r²SCAN predicts that RuCo2NiRh2Al6 (Pmm2) has a Rh–neighbour distance averaged over the 14 closest atoms of 2.704 Å.

r²SCAN gives a (110) slab of Ag3Cu (slab thickness ca. 8 Å, Miller indices {100} in the underlying cubic lattice, Cd substitution at the outermost Ag positions) a computed bandgap of 0.00 eV.

r²SCAN gives CaMg5Zn2 (Immm) a mean atomic volume of 22.2 Å³ per atom.

SevenNet-0 (machine-learned potential) gives V substituting for Ta (4-fold site) in Ta2W2S7Te (P1) (1 in 4) (remark: doubtful: it includes the strain energy of another functional's geometry) a substitution energy E_sub of 0.25 eV.

vdW-DF3-opt1 predicts that the (0001) face of D024 ZrPd3 (20.7 Å thick) has a work function of 4.83 eV.

rev-vdW-DF2 gives a Pd-on-Si substitution in Ti3C2Si MAX phase (on 1 of 8 sublattice sites) an electronic DOS in a window of about ±0.4 eV centered on the Fermi energy of 0.357 states/eV per atom.

PET-OMat-S (machine-learned potential) gives the (1 0 0) face of Fe2NiAs (I4/mmm) (5.2 Å thick) a surface energy σ of 1.57 J/m².

optB88-vdW predicts that a neutral missing As atom (site 3 of 3) in Al7P3As3Sb (Imm2) (supercell of 28 atoms) (remark: doubtful) has a total magnetic moment per cell of 0.488 μ_B and a largest atomic spin magnetic moment of 0.034 μ_B.